| crystal | space group | system | method | remark | result |
|---|---|---|---|---|---|
| Sr4As | Pm-3m | on the lattice of Ba4As | HSE06 | - | calculated bandgap 0.00 eV |
| SnAgGe | F-43m | on the lattice of SnPtGe | LDA | doubtful | average band velocity magnitude at EF 9.206 10⁵ m/s |
| In4GaP3Sb2 | Imm2, #44 | - | PBEsol | - | ΘD (elastic) 253.1 K |
| YScW10 | C2/m | - | PET-MAD-S 1.6 (machine-learned potential) | - | Voigt–Reuss–Hill shear modulus 108.7 GPa; E_VRH 277.3 GPa; highest phonon frequency at q = 0 for the cell used in the calculation 291.8 1/cm; mixing enthalpy with respect to Cmmm ScW5 and Cmmm YW5 4.181 meV per atom; νH 0.276; polycrystalline longitudinal elastic wave velocity vl 4.662 km s⁻¹ |
| Ca3AsBrCl2 | P4/mmm, #123 | on the lattice of Ca3SbBrCl2 | r²SCAN | - | static dielectric constant κ 15.4 |
| AgZrPO5 | C2/c | - | SevenNet-l3i5 (machine-learned potential) | - | bulk elastic modulus 89 GPa |
| SrAgZnGa | R3m | - | BEEF-vdW | - | E_f -0.26 eV per atom |
| In5Al2As7 | R3m, #160 | - | PET-OMat-S (machine-learned potential) | - | E_f -0.28 eV per atom |